DFT results

VTe2 (vanadium ditelluride) in No. 160, at 1 GPa by rev-vdW-DF2 => magnetization M 0.27 μ_B/atom
Sn2Pb7Si in Cm, at 2 GPa by SCAN+rVV10 => volume 34.8 Å^3/atom
Sc1 V2 in No. 191, +3% biaxial strain in the (0001) plane by HSE06 => DOS near E_F (about ±0.2 eV) 0.559 states/eV per atom, mean Fermi velocity ⟨v_F⟩ 3.991 10⁵ m/s, total energy per atom referenced to zero strain 25.65 meV/atom, average in-plane stress (tensile positive) 7.963 GPa
C10H12O8 in No. 2 by HSE06+D3 => calculated direct gap E_g,dir 4.617 eV
alpha-oxygen (O) by PBEsol+SOC => magnetization M 1.00 μ_B/atom
Ge1 Mg4 O5 in No. 139, at 15 GPa by r2SCAN (remark: doubtful) => reflectance (589 nm) 13.52 %, absorption index k at 589 nm 0.520
Cl6 K1 Rb1 Sn1 in No. 82 by PET-OMAD-S+D3(BJ) (machine-learned potential) => lowest zone-center optical phonon frequency (negative if imaginary) 21.98 cm^-1
Al4 Co2 Sc3 in No. 174, no spin by r2SCAN-L => volume 16.3 Å^3/atom
Ag4 In1 Sb1 Sn2 in No. 25 by r2SCAN+rVV10 => E_f 0.10 eV atom⁻¹
Cs4Pb2Cl4IBr3 in Amm2 by rSCAN => harmonic average of the effective mass of holes over crystal directions 0.445 m_0, median of the optical transition energies 7.451 eV
C4H9NO2Te in No. 2 by rVV10 => volume 9.8 Å^3/atom
Ga1 K1 S4 Sn1 in No. 82 by BEEF-vdW => E_f -0.81 eV atom⁻¹
Ge1 Mo1 N4 Na2 in No. 82 by PET-OMat-S (machine-learned potential) => bulk modulus K 78 GPa
Co1 Ta8 in No. 139, -1% biaxial strain in the (001) plane by r2SCAN+rVV10 => volume 16.8 Å^3/atom
As1 N5 Sc6 in No. 157 by LDA (remark: doubtful: it relaxed to a cell whose proportions differ from the given one's by over 8%) => calculated direct gap E_g,dir 1.658 eV
ScInS2 in R-3m by rSCAN => calculated direct gap E_g,dir 1.514 eV
Pb4 S1 Sb2 in No. 139 by r2SCAN => volume 34.1 Å^3/atom
Se6 Ti2 W1 in No. 162 by TM => DOS near E_F (about ±0.2 eV) 0.382 states/eV per atom, degree of spin polarisation around E_F 11.20 %, largest on-site spin moment 1.013 Bohr magnetons
Ba2 Br6 In1 K1 in No. 146 by HSE06 => calculated direct gap E_g,dir 4.526 eV
As2 Ga7 N3 Sb2 in No. 1 by PBEsol => E_f -0.13 eV atom⁻¹
FeCo3B4 in Pm by r2SCAN (remark: doubtful: it includes the strain energy of another functional's geometry) => E_f -0.26 eV atom⁻¹
Cu8 Ge1 Sn1 in No. 89, -0.5% uniaxial strain along [110] by r2SCAN => volume 14.0 Å^3/atom
Ga1 O8 Pb4 Ta1 in No. 65, at 4 GPa by HSE06 => calculated E_g 2.61 eV
Ca1 Cd2 O4 Sr1 in No. 139 by PBEsol => volume 15.0 Å^3/atom